rev-vdW-DF2 predicts that the reaction Ir(cyclo[C(CHCH3)CHCHCHCH])* → Ir* + cyclo[C(CHCH3)CHCHCHCH]* on Ir(211) (remark: the saddle has no imaginary mode on a rigid slab) has a dTS(Ir-C), breaking bond of 2.73 Å, a q_Bader(ads) at the TS of -0.25 e and a change in forward activation energy on including zero-point energy of -0.03 eV.